Compound & System & Method & Remark & Quadrupole coupling C_Q of ¹⁷O [MHz] \\
\hline
a-InGaZnO$_4$ cooled at a rate of 270 × 10¹² K/s & O atom (bonded to 1 In and 3 Zn; 3.84 Å from the defect) at interstitial H (charge +1; as a hydroxyl; nearest metals Zn at 2.2 Å, Ga at 2.4 Å, Zn at 2.6 Å, Zn at 2.7 Å and In at 2.7 Å) & LAK on r²SCAN geometries & such values missed their lab check; a learned potential made the glass & 1.58 \\